| formula | symmetry | method | result |
|---|---|---|---|
| TlInSnBr6 | P312 | r2SCAN+rVV10 | basal-plane hole effective mass 4.1 m_e; hole effective mass along [001] 4.4 m_e |
| CoFeTa4O12 | Cmmm | r2SCAN+U | O 2p orbital occupancy per atom 5.0; barycentre of the filled part of the O 2p band referenced to the valence band edge Ev -4.07 eV |
| MgHf2Cu2 | P4/mbm | DFT (r2SCAN) | partial DOS of Hf 5d states at EF per eV and Hf atom 1.25; partial DOS of Cu 3d states at EF per eV and Cu atom 0.15 |
| Ba2Zn2Bi3 | Cmcm | r2SCAN+rVV10 | elastic stiffness constant C11 68.5 GPa; elastic stiffness constant C12 28.3 GPa; elastic stiffness constant C13 22.6 GPa; elastic stiffness constant C22 53.3 GPa; elastic stiffness constant C23 25.2 GPa; elastic stiffness constant C33 58.4 GPa |
| Sc2Mn4Zn3C3 | C2/c | DFT (r2SCAN) | partial DOS of Sc 3d states at EF per eV and Sc atom 0.70; partial DOS of Mn 3d states at EF per eV and Mn atom 1.04; partial DOS of Zn 3d states at EF per eV and Zn atom 0.015; partial DOS of C 2p states at EF per eV and C atom 0.18 |
| MnAu4Zn3 | P4/mmm | DFT (r2SCAN) | shear modulus G 25.0 GPa; tensile modulus 70.4 GPa; ν 0.41; density ρ 13.6 g/cm3; incompressibility K 131 GPa; universal anisotropy index A^U 8.1 |
| La3Ga4Ge2 | C2/m | DFT (r2SCAN) | theoretical band-gap energy 0.00 eV |
| Na3TcBr8 | C222 | r2SCAN+rVV10 | magnetization M 0.23 μ_B/atom |